HSE06 hybrid DFT gives TiNbNi (space group I4mm) (remark: doubtful: it includes the strain energy of another functional's geometry) a formation energy from the elements of -0.18 eV atom⁻¹. r2SCAN meta-GGA predicts that MgLaCuP2 (space group P3m1) has a formation energy from the elements of -1.06 eV atom⁻¹.